bare Mo(110), surface Mo atom (bonded to H and 10 Mo, and to P of the adsorbate; level with the adsorbate-free surface's top heavy atom; one of 3 alike) beside reacted PH3 (split into P (on Mo) and 3 × H (on Mo)), coverage 0.89 per nm²; RPBE ΔSCF on r2SCAN+rVV10 geometries (remark: its lab check passed, but had no case like this; other products may be lower); core-level Mo 3d5/2 binding energy (from the Fermi level, calibrated to one measured line) 227.82 eV; core-level Mo 3d5/2 binding-energy shift (relative to the substrate's own line) -0.07 eV